Computed values

gas-phase dissociation RuEt(CO)2⁺ → RuEt(CO) + CO⁺
functional: ωB97M-V//ωB97X-D3(BJ)
remark: not checked against measurements
dissociation energy at 0 K: 8.96 eV